formula, system, method, remark, core-level N 1s binding-energy shift (relative to N bonded to 2 C and Mo in gaseous Mo(NtBu)2(NMe2)2) [eV]
low-cristobalite SiO2 (101) facet terminated by single silanols at 4.9/nm², "N atom (in C10H23MoN3; bonded to 2 C and Mo) of the adsorbed product of the step O-Mo(NtBu)2(NMe2)* + O → O-Mo(NtBu)2(NMeCH2)* + OH (earlier: Mo(NtBu)2(NMe2)2 binds at O-H and loses NMe2 as HNMe2), adsorbate coverage of 0.61 per nm²", PBEsol ΔSCF on r2SCAN+rVV10 geometries, not checked against measurements; the product may have lower forms, 1.96